Simulation summary

Within B3LYP, skutterudite Os₄EuSb₁₂ is found to have a spin moment per Eu atom of 6.97 μ_B and a spin moment per Os atom of 0.00 μ_B. Within optB86b-vdW, EuLiPSe₄ (space group Ama2, No. 40) is found to have a spin moment per Eu atom of 6.73 μ_B. TiEuO₃ (space group Pm-3m, No. 221) was studied in revPBE+D3, where its spin moment per Eu atom equals 6.63 μ_B. In₂EuAs₂ (space group P6₃/mmc, No. 194) was studied in r2SCAN meta-GGA, where its spin moment per Eu atom equals 6.87 μ_B. Ru₄EuSb₁₂ (space group Im-3, No. 204) was studied in PBE+D3, where its spin moment per Eu atom equals 6.80 μ_B. Within RPBE, Eu9MgB20O41S2 (space group P63/m) (remark: it relaxed far from the starting structure) is found to have a spin moment per Eu atom of 6.37 μ_B. EuLi₂GeS₄ (space group I-42m, No. 121) was studied in RPBE, where its spin moment per Eu atom equals 6.86 μ_B. EuK₂GeSe₅ (space group P2₁/c, No. 14) was studied in PBE0, where its spin moment per Eu atom equals 6.93 μ_B. VEuO₄ (space group I4₁/amd, No. 141) was studied in vdW-DF-cx, where its spin moment per Eu atom equals 6.00 μ_B. Within HSEsol, AuEuSb (space group P6₃/mmc, No. 194) is found to have a spin moment per Eu atom of 6.96 μ_B. Zn₂EuP₂ (space group P-3m1, No. 164) was studied in r2SCAN0, where its spin moment per Eu atom equals 6.92 μ_B. EuO (space group Fm-3m) was studied in r2SCAN+D3, where its spin moment per Eu atom equals 6.64 μ_B. Experiment gives it an ordered moment of 6.9 μB (rock salt, for Eu). Eu (space group Im-3m, No. 229) was studied in r2SCAN+D4, where its spin moment per Eu atom equals 7.28 μ_B. In the lab, Eu (phase not stated) shows an ordered moment of 5.9 μB (for Eu, 4.2 K, neutron diffraction). Within r2SCAN0, ZnEu₂BaO₅ (space group Pnma, No. 62) is found to have a spin moment per Eu atom of 5.92 μ_B. Within r2SCAN+rVV10, rock-salt EuS (space group Fm-3m) is found to have a spin moment per Eu atom of 6.77 μ_B. EuKPSe₄ (space group P2₁/m, No. 11) was studied in RPBE, where its spin moment per Eu atom equals 6.83 μ_B.